Simulation summary

Compound; Symmetry; Method; me* [m0]
SnSe; Cmcm; r2SCAN+rVV10; 0.40
NaLiTi3O7; Fmmm, #69; r2SCAN; 1.90
NaSrSmCl6; P-31c, #163; r2SCAN+rVV10; 2.40
Li3PaNp3S8; R-3m, #166; r2SCAN; 0.72
FeSbO2F2; C2/c; r2SCAN+U; 6.70
AgGaCl4; I-4, #82; r2SCAN+rVV10; 0.48
Cs4As2O7; C2, #5; r2SCAN; 0.49
Pb2TcBr8; C2/m, #12; r2SCAN+rVV10; 10.00
Sr2TaO3N; Cmcm, #63; r2SCAN; 0.32
BaCaCdBr6; P-31c; r2SCAN+rVV10; 0.57
calcite-type CrBO3; -; r2SCAN+U; 2.20
InV2O6; C2, #5; r2SCAN+U; 1.90
V(CN2)F; Cmcm, #63; r2SCAN+rVV10; 2.60
Cs2RbInO3; C2/m, #12; r2SCAN+rVV10; 0.43
Sc3AlC3; Pnma, #62; r2SCAN; 0.31
Pd2AuBr6; C2/m, #12; r2SCAN+rVV10; 1.20
K2Eu2BiSb; P4mm, #99; r2SCAN+rVV10; 0.86
Na4Be2SnSi6O18·2H2O; C2/c, #15; r2SCAN; 0.61
Mg2TeS; I-42d, #122; r2SCAN+rVV10; 0.26
KInS2; C2/c; r2SCAN+rVV10; 0.32
NaLiMoCl6; P-31c, #163; r2SCAN+U; 2.30
MgMn2(PO4)2; C2/c, #15; r2SCAN+U; 0.52
K2SrCaF6; P2_1/c, #14; r2SCAN; 0.57
K3Y2US6; C2/m, #12; r2SCAN+rVV10; 0.48